First-principles data

Task: estimate the r2SCAN result for Y3Te2Se2 (C2/m).
Answer: formation energy -1.9 eV/atom

Q: What does rSCAN give for CsK5As2 (P3m1)?
A: The calculated smallest direct gap is 0.493 eV.

Q: What does r2SCAN give for CuC2N3 (Pnma) (at 8 GPa) (remark: doubtful)?
A: The electron effective mass is 0.66 m_e.

Task: estimate the r2SCAN+D3(BJ) result for Ta3SBr7 (Cm) ([010] axis strained by +3%, remaining dimensions unchanged).
Answer: reflectance at 589 nm 23.68 %, refractive index at 589 nm 2.881, extinction coefficient at 589 nm 0.190, refractive index at 193 nm 2.477 and extinction coefficient at 193 nm 1.124